First-principles data

* low-density a-InGaZnO4 (ρ = 5.24 g/cm³), Ga atom (bonded to 4 O; 2.05 Å from the defect) at an O vacancy (charge +2; the missing O was bonded to 1 Ga and 3 Zn; nearest metals Zn at 1.8 Å, Ga at 2.0 Å, Zn at 2.8 Å, Zn at 2.8 Å and In at 3.5 Å): HSE06 on r2SCAN geometries (remark: such values missed their lab check; a learned potential made the glass; includes a lasting rearrangement of the glass) NQCC C_Q for Ga-71 15.6 MHz